r²SCAN molecular dynamics run on Al₂O₃ (alumina), Al recoil, corundum structure, bonded to 6 O, 190-atom cell at 0 K, kicked along [0.22 -0.47 0.25 1], 41° from pointing at a bonded neighbour, on a line that passes 0.7 Å from the Al atom 2.6 Å ahead, one trajectory after a recoil of 39.1 eV finished: total number of atoms left in interstitial, off-lattice or antisite positions = 2, number of same-species replacements = 0.00, final PKA displacement = 0.2 Å